Computed values

Lu2TcAl [Fm-3m, no. 225] by r2SCAN+rVV10 -> crystal density 9.94 g/cm³, formation energy with respect to competing phases 103 meV/atom, cohesive energy (E_coh) 5.17 eV/atom, density of states at the Fermi level 0.46 per eV per atom
RbY2CuS4 [Cmcm, no. 63] by r2SCAN -> crystal density 4.04 g/cm³, formation energy with respect to competing phases -24 meV/atom, cohesive energy (E_coh) 5.01 eV/atom
LuCd3 [Cmcm] by r2SCAN -> crystal density 9.47 g/cm³, formation energy with respect to competing phases -24 meV/atom, cohesive energy (E_coh) 2.14 eV/atom, density of states at the Fermi level 0.38 per eV per atom
KLi2Pd2 [P4/nmm] by r2SCAN -> crystal density 3.80 g/cm³, formation energy with respect to competing phases 88 meV/atom, cohesive energy (E_coh) 2.68 eV/atom, density of states at the Fermi level 0.30 per eV per atom
BaHoNi2O6 [R3, no. 146] by r2SCAN -> crystal density 7.58 g/cm³, formation energy with respect to competing phases 211 meV/atom, density of states at the Fermi level 0.23 per eV per atom
SrGa [Pm-3m, no. 221] by LDA -> crystal density 4.88 g/cm³, density of states at the Fermi level 0.56 per eV per atom
Ge2Sb2Se3S2 [Cm] by optB86b-vdW -> crystal density 5.30 g/cm³, formation energy with respect to competing phases 22 meV/atom
KNa2Mg2H7 [I4/mmm] by rev-vdW-DF2 -> crystal density 1.54 g/cm³, formation energy with respect to competing phases 15 meV/atom
CdF2·2H2O [C2/m, no. 12] by r2SCAN+D4 -> crystal density 3.54 g/cm³, formation energy with respect to competing phases 16 meV/atom
Hg3PtSe2F6 [P-3m1, no. 164] by r2SCAN+D4 -> crystal density 7.56 g/cm³, formation energy with respect to competing phases 123 meV/atom
AcRuGe [P4/nmm, no. 129] by r2SCAN -> crystal density 9.22 g/cm³, formation energy with respect to competing phases -17 meV/atom, cohesive energy (E_coh) 5.22 eV/atom, density of states at the Fermi level 0.72 per eV per atom
HgTe2O5 [P21] by r2SCAN+rVV10 -> crystal density 7.09 g/cm³, cohesive energy (E_coh) 3.39 eV/atom